First-principles data

Task: estimate the DFT (r2SCAN) result for Pb2SnSe2Te (Imm2) (remark: doubtful: it includes the strain energy of another functional's geometry).
Answer: formation enthalpy -0.52 eV per atom